DFT results

r2SCAN run on W(001)/Hf0.5Zr0.5O2 (orthorhombic)/W(001) + 6.0 O/nm², Zr atom (bonded to 6 O at 2.04 to 2.25 Å; 3.4 Å from the defect's centre; 3.1 Å into the orthorhombic Hf0.5Zr0.5O2 from the electrode's outer plane that the polarization points towards) at C on O's site (in the electrode's outer plane that the polarization points towards) in a stack (remark: one small model of the interface; the stack has a lower, rebuilt form; atoms move off their sites) finished: q_Bader(Zr) in the ground state = 2.60 e, number of electrons gained by the core-ionized atom in bands within ~1 eV of EF = 0.85
r2SCAN on r2SCAN+rVV10 geometries run on Ge(100)-(2×1), with one H on each dimer atom, Zr atom (in C6H18N3Zr; bonded to 3 N, and to Ge of the surface) of the adsorbed product of the step Ge-H* + Zr(NMe2)4 → Ge-Zr(NMe2)3* + HNMe2, coverage 0.78 per nm² (remark: the product may have lower forms) finished: ground-state q_Bader(Zr) = 2.17 e, atoms-in-molecules (AIM) charge on Zr with the core vacancy present and its charge counted = 1.96 e, gain in QTAIM electron population of the adsorbate due to the core hole (exaggerates the charge transfer) = 0.45
r2SCAN on r2SCAN+rVV10 geometries run on hydroxylated monoclinic ZrO2(-111), with 4.5 bridging OH per nm², surface Zr atom (bonded to 7 O and H; 1.2 Å below the adsorbate-free surface's top heavy atom) beside intact adsorbed SiH2(NEt2)2, coverage 0.75 per nm² (remark: a bond of the surface opens) finished: ground-state q_Bader(Zr) = 2.66 e, atoms-in-molecules (AIM) charge on Zr with the core vacancy present and its charge counted = 2.68 e